Simulation summary

Q: What does rev-vdW-DF2 give for NbV2Se4Te2 (No. 156) (spins alternating (11-20) planes)?
A: The atomic volume is 21.8 A^3/atom.

Q: What does rVV10 give for the uranium nickel germanide UNi6Ge6 (No. 191)?
A: The formation energy from the elements is -0.21 eV per atom.

Task: estimate the r²SCAN result for Cd2SeTe (P-4m2) (+1% uniaxial strain along [100]).
Answer: c-axis length 6.280 Å, ρ 5.583 g/cc, average nearest-neighbour interatomic distance 2.721 Å, distance from tellurium to the closest atom in its first coordination shell 2.816 Å, first-shell Te bond distance (max.) 2.818 Å and mean transverse normal strain -0.358 %

Q: What does AM05 give for the Au-Ag-Sn compound Au2AgSn4 (No. 166) (remark: doubtful: it includes the strain energy of another functional's geometry)?
A: The formation energy from the elements is -0.06 eV per atom.

Q: What does MACE-MPA-0 (machine-learned potential) give for CaNiOS (Cmc21)?
A: The G_H is 36.32 GPa, the polycrystalline Young's modulus (Hill) is 91.17 GPa, the ω_max(Γ) of the simulation cell is 404.9 cm⁻¹, the polycrystalline Poisson's ratio ν (Hill average) is 0.255, the speed of sound (longitudinal, polycrystalline) is 5.605 km/s and the transverse acoustic velocity v_T in polycrystalline form is 3.213 km/s.

Q: What does r²SCAN give for the Nb-V-Co-Cu compound Nb5VCoCu (No. 25)?
A: The ρ is 8.410 g/cc, the average nearest-neighbour interatomic distance is 2.544 Å, the unit-cell edge length a is 5.029 Å, the b-axis lattice constant is 5.030 Å, the c-axis length is 4.979 Å and the average distance from the Cu site to its 12 nearest neighbors is 2.810 Å.

Q: What does revTPSS give for GaBAs2 (No. 160)?
A: The atomic volume is 18.1 A^3/atom.

Q: What does r2SCAN-L give for indium sulfide (No. 167)?
A: The calculated lowest direct band-gap energy E_dir is 1.009 eV.
Experiment gives In2S3 (β, tetragonal, spinel type, I41/amd) a smallest direct gap of 2.03 eV.

Task: estimate the r²SCAN result for the titanium palladium silicide TiPd5Si (No. 123).
Answer: B_0 190 GPa

Q: What does r²SCAN give for Sc2YAlO6 (R-3)?
A: The electron effective mass m* is 1.82 mₑ.

Q: What does OFR2 give for the iron aluminum oxide FeAlO4 (No. 109)?
A: The net spin moment is 0.00 μB/atom.

Task: estimate the GGA-PBEsol result for V3B2 (P4/mbm).
Answer: DOS within ~0.2 eV of E_F 0.376 states/eV per atom

Task: estimate the MACE-MPA-0 (machine-learned potential) result for the W-Os compound WOs3 (No. 59).
Answer: G_H 211.6 GPa, polycrystalline Young's modulus (Hill) 536.8 GPa, polycrystalline Poisson's ratio ν (Hill average) 0.269, speed of sound (longitudinal, polycrystalline) 5.616 km/s, transverse acoustic velocity v_T in polycrystalline form 3.159 km/s and θ_D^el 426.5 K

Task: estimate the GGA-PBEsol result for MnSnSb2O8 (No. 65) (remark: not the ground state).
Answer: atomic volume 11.9 A^3/atom

Q: What does HSE give for the aluminum indium arsenide Al2InAs3 (No. 36)?
A: The atomic volume is 24.6 A^3/atom.

Q: What does Hartree-Fock give for ordered In0.2Al0.8As0.8Sb0.2 (No. 119)?
A: The calculated lowest direct band-gap energy E_dir is 7.076 eV.